Computed values

Q: What does r²SCAN+D3(BJ) give for an ultrathin sheet of monoclinic Hf₂VSnSe₈ [P2/m] (2-layer-thick film) (remark: not the ground state; doubtful)?
A: The cleaving energy is 0.35 J m-2.

Task: estimate the rVV10 result for an ultrathin sheet of rhombohedral HfSn₂S₃Se₃ [R3] (2-layer-thick film).
Answer: cleaving energy 0.37 J m-2

Task: estimate the rVV10 result for an ultrathin sheet of monoclinic CaSb₂F₁₂ [C2] (1-layer slab).
Answer: cleaving energy 0.21 J m-2

Task: estimate the r²SCAN+D3(BJ)-ATM result for a sheet of La2GeI2 [R-3m] (1 layer).
Answer: cleaving energy 0.17 J m-2

Task: estimate the r²SCAN+D3(BJ)-ATM result for an ultrathin sheet of monoclinic Sn₂GeS₂Se₄ [C2/m] (1-layer slab).
Answer: cleaving energy 0.25 J m-2

Q: What does PET-OMat-S+D3(BJ) (machine-learned potential) give for a sheet of Mg2NiBr6 [C2/m] (2 layers)?
A: The cleaving energy is 0.23 J m-2.

Task: estimate the r²SCAN+D3(BJ) result for an ultrathin sheet of trigonal PdSeS [P3m1] (5-layer-thick film).
Answer: cleaving energy 0.65 J m-2

Task: estimate the HSE06+D3 result for an ultrathin sheet of monoclinic Sb₂SeTe₂ [C2/m] (2-layer-thick film).
Answer: cleaving energy 0.25 J m-2